Simulation summary

Compound	Symmetry	Case	Theory	¹⁷O principal hyperfine coupling constant (smallest in magnitude) [MHz]	Intermediate-magnitude principal value of the ¹⁷O hyperfine tensor [MHz]	¹⁷O A-tensor eigenvalue of largest magnitude [MHz]	Core contribution to the ¹⁷O Fermi contact term [MHz]
monoclinic HfO2	P21/c	interstitial N, charge +2, spin 1/2, about C1 symmetry, nucleus: O with 4 Hf at 2.08 to 2.26 Å, 2.42 Å from the atom with the most spin	HSE06 hybrid DFT	-9.08	-9.09	-19.7	2.47
quartz (SiO2)	P3221	Cu–N complex (Cu_{i}–N_{O}), charge +2, spin 1, about C1 symmetry, nucleus: O with 2 Si at 1.64 to 1.66 Å, 2.52 Å from the atom with the most spin	HSE06 hybrid DFT	-8.86	-10.7	-21.8	3.61
alpha-Al2O3	R-3c	vacancy–Mg complex (VO–MgAl), charge 0, spin 1/2, about C1 symmetry, nucleus: O with 4 Al at 1.87 to 1.98 Å, 3.26 Å from the atom with the most spin	HSE06 hybrid DFT	-25.5	-25.6	-42.0	3.84